CuGeBiTe in R3m, #160 by LDA -> volume 27.5 A^3/atom
ZrNiGe half-Heusler, +3% (001) biaxial strain, out-of-plane dimension fixed by PET-OMat-S (machine-learned potential) (remark: without LO-TO splitting) -> maximum zone-center phonon frequency (no LO-TO splitting) 225 cm⁻¹
Zr₅TaIr₂ in P-4m2, #115 by SevenNet-l3i5 (machine-learned potential) -> C44 22.41 GPa, Poisson's ratio from the Hill-averaged bulk and shear moduli 0.421, longitudinal sound velocity v_l (polycrystalline) 3.972 km s⁻¹, transverse wave speed c_T in a polycrystalline solid 1.467 km s⁻¹, Debye temperature from elastic constants 184.0 K
alpha-AgGaO₂ in R-3m, #166, [1-100]–[11-20] shear strain: +6.75% by PET-OMat-S (machine-learned potential) -> strain energy 12.26 meV atom⁻¹, shear stress σ_s 4.636 GPa
Ga₅N₄Sb in Imm2, #44 by PET-MAD-S 1.6 (machine-learned potential) -> volume 13.8 A^3/atom
GeSi₂C₃ in P3m1, #156 by r2SCAN (remark: without LO-TO splitting) -> maximum zone-center phonon frequency (no LO-TO splitting) 924 cm⁻¹
AgCdIrH₆ in F-43m, #216 by vdW-DF2 -> average electron effective mass 1.36 m_0
W3MoS3Se5 in P3m1, -1% biaxial strain in the (0001) plane by HSE06+D3(BJ) -> theoretical lowest direct band-gap energy E_dir 1.504 eV
CaAu₂F₈ in C2/m, #12 by DSH -> theoretical energy gap 7.12 eV
Lu₂GeMoO₈ in I-4, #82 by r2SCAN -> volume 11.4 A^3/atom
CrMn₂Pt in P4/mmm, #123 by PET-OMat-S (machine-learned potential) (remark: without LO-TO splitting) -> maximum zone-center phonon frequency (no LO-TO splitting) 242 cm⁻¹
B2NP in P3m1 by LDA -> volume 8.5 A^3/atom
Ca₃NbO₄ in P2/c, #13, lattice fixed to that of Ca₃VO₄ by TM -> N(E) within ~0.4 eV of E_F 0.206 states/eV per atom
Mg₃HgS₄ in P-43m, #215 by r2SCAN -> directionally averaged hole effective mass (harmonic mean) 0.584 m_0, arithmetic mean of the Voigt and Reuss shear moduli 19.54 GPa, Young's modulus (Voigt–Reuss–Hill average) 52.91 GPa, C11 74.55 GPa, C12 52.99 GPa
BP in R-3m, #166 by GFN1-xTB (tight binding) -> E − E_ZB -121.5 meV atom⁻¹
AlGe2Sb in I-42d, +1.6% biaxial strain in the (001) plane, other dimensions held by HSE06 -> nearest-neighbor distance averaged over all atoms 2.571 Å, shortest Ge–neighbor distance in the first coordination shell 2.531 Å, longest Ge bond length in the first coordination shell 2.690 Å
CsRb₂InCl₆ in R3, #146 by PBEsol -> softest optical mode frequency at q = 0 (negative if unstable) 41.54 cm⁻¹, average ε_∞ 2.571, n_∞ (orientational average) 1.604, birefringence (n_e − n_o) -0.009
H₂Hg₂O₃ in P-3m1, #164, lattice fixed to that of H₂Cd₂O₃ by vdW-DF-cx -> softest optical mode frequency at q = 0 (negative if unstable) -269.0 cm⁻¹
ScPtPdIn in F-43m, #216 by r²SCAN+SOC -> N(E) within ~0.2 eV of E_F 0.455 states/eV per atom, mean carrier speed at the Fermi energy 6.779 10⁵ m/s
Ba₂AuCuAs₂ in Amm2, #38 by r2SCAN -> unit cell dimension a 9.166 Å, lattice constant b 4.476 Å, lattice parameter c 7.746 Å, volumetric mass density 7.158 g cm⁻³, nearest-neighbor distance averaged over all atoms 2.867 Å, mean Cu–neighbor distance (3 nearest neighbors) 2.583 Å
Sr₂HfTe₄ in Pbam, #55 by r2SCAN -> softest optical mode frequency at q = 0 (negative if unstable) 13.82 cm⁻¹
Mg₅CdO₆ in P-6m2, #187, lattice fixed to that of Mg₅ZnO₆ by TASK -> optical transition energy (median) 13.18 eV
LaAg₃Ga in I4mm, #107 by HSE06 (remark: doubtful: it includes the strain energy of another functional's geometry) -> heat of formation -0.27 eV/atom
Nb₄S₃Se₅ in P3m1, #156, under uniaxial strain of +2.4% in the [1-100] direction, other dimensions fixed by r²SCAN+rVV10 -> N(E) within ~0.4 eV of E_F 0.711 states/eV per atom
Mg₂Hg₅S₇ in R3m, #160, [0001]–[1-100] shear strain: +1.5% by HSE06 -> theoretical lowest direct band-gap energy E_dir 0.993 eV, strain energy 0.287 meV atom⁻¹, shear stress σ_s 0.245 GPa
PdSi₂ in Pnnm, #58 by MACE-MPA-0 (machine-learned potential) (remark: without LO-TO splitting) -> maximum zone-center phonon frequency (no LO-TO splitting) 389 cm⁻¹
NaAlPb₂O₆ in R3, #146 by MACE-MPA-0 (machine-learned potential) -> B_0 100 GPa
CsAuS in Cmcm by PBEsol (remark: without LO-TO splitting) -> maximum zone-center phonon frequency (no LO-TO splitting) 329 cm⁻¹
Pt₄Al₃Ga in Im-3m, #229 by RPA@r²SCAN -> heat of formation -0.84 eV/atom
LiAg4F5 in I4/m by SevenNet-l3i5 (machine-learned potential) -> volume 13.6 A^3/atom
YMn2Ga2C in P4/mmm by LDA -> theoretical energy gap 0.00 eV
TlZnRhI6 in P312 by revPBE0 -> volume 40.4 A^3/atom